Computed values

formula	symmetry	case	theory	remark	result
La2SH4	R-3m	-	DFT (LDA)	-	directionally averaged hole effective mass (harmonic mean) 0.298 mₑ; polycrystalline shear modulus in the Voigt-Reuss-Hill approximation 47.13 GPa; aggregate Young's modulus Y (VRH) 119.0 GPa; C11 172.0 GPa; C12 54.17 GPa
Ge4MoTi6W	C2/m	-	PET-OMat-S (machine-learned potential)	without LO-TO splitting	top zone-centre optical mode 314 cm^-1
AlAs3GaIn2P	Cm	-	DFT-r2SCAN	-	cell volume per atom 24.8 Å^3/atom
Al2CuLiSe4	I-4	-	optB88-vdW	without LO-TO splitting	top zone-centre optical mode 379 cm^-1
Mo3Nb	Fm-3m	-	DFT-PBEsol	-	density of states within about 0.2 eV of the Fermi energy 0.528 states/eV per atom; average band velocity magnitude at E_F 6.822 10⁵ m/s; polycrystalline shear modulus in the Voigt-Reuss-Hill approximation 111.2 GPa; aggregate Young's modulus Y (VRH) 291.4 GPa; C11 461.0 GPa; C12 153.0 GPa
ordered K0.25Rb0.75F2	Immm	-	PET-MAD-S 1.6 (machine-learned potential)	doubtful: the cell and its end members may not have kept one structure	mixing energy relative to RbF2 and KF2 in the I4/mmm structure 3.581 meV/atom
CoLaMnP2	I-4m2	-	DFT-HSE06	-	C33 120.5 GPa; C44 96.08 GPa; Voigt-Reuss-Hill Poisson ratio ν_VRH 0.217; v_L (polycrystal) 6.054 km s⁻¹; polycrystalline shear wave velocity 3.639 km s⁻¹; θ_D from the mean sound velocity 480.3 K
GeO8Zr3	Pmmm	-	DFT-PBEsol	-	polycrystalline shear wave velocity 4.162 km s⁻¹; θ_D from the mean sound velocity 604.9 K
Cs2I4Se	I4/mmm	+2.4% equibiaxial strain in (001), other strain components zero	DFT-r2SCAN	-	E(ε) − E(0) 2.890 meV/atom; mean in-plane stress σ_∥ (positive = tensile) 0.340 GPa
GeO4Pt	I4_1md	-	SG4	-	theoretical energy gap 0.83 eV
CsTl2I3	P-3m1	-	DFT-HSE06	-	frequency of the lowest Γ-point optical mode (negative values denote imaginary frequencies) 24.49 cm^-1
CsCu2O4Rb3	Amm2	-	DFT-r2SCAN	-	cell volume per atom 23.5 Å^3/atom
ZrPt6Si4	P-6m2	-	PET-OMat-S (machine-learned potential)	-	frequency of the lowest Γ-point optical mode (negative values denote imaginary frequencies) 25.57 cm^-1
As2Mn2Sr	I4/mmm	under 0.5 GPa	DFT-r2SCAN	-	cell volume per atom 21.6 Å^3/atom
Bi2Ga3In2P3	R3m	-	DFT-r2SCAN	-	cell volume per atom 26.9 Å^3/atom
S4SnTi	I-4	-	r2SCAN+rVV10	doubtful: it includes the strain energy of another functional's geometry	formation energy per atom -0.88 eV atom⁻¹